DFT results

When NaCuPt2O6 (Cmmm) is calculated with r2SCAN+U, the incompressibility is 168 GPa. We ran r2SCAN meta-GGA on Ti8C5 (R-3m) and found that its incompressibility is 180 GPa. We ran r2SCAN+rVV10 on TcTeSe (F-43m) and found that its incompressibility is 77 GPa. When AgTe4 (C2) is calculated with r2SCAN+rVV10, the incompressibility is 28 GPa. We ran r2SCAN meta-GGA on Ti2B2C (P63/mmc) and found that its incompressibility is 255 GPa. We ran r2SCAN+rVV10 on Li4RuH6 (R-3c) and found that its incompressibility is 35 GPa. When V7CrFe8Sb8 (F-43m) is calculated with r2SCAN meta-GGA, the incompressibility is 70 GPa. When ordered Cd0.5Zn0.5GeAs2 (I-4) is calculated with r2SCAN meta-GGA, the incompressibility is 65 GPa.